Simulation summary

compound  space group  theory  cell volume per atom [Å³ per atom]
Sn2GeSeTe2  P3m1  PET-OMat-S (machine-learned potential)  30
ordered Si0.125Ge0.875  P-43m  PET-MAD-S 1.6 (machine-learned potential)  23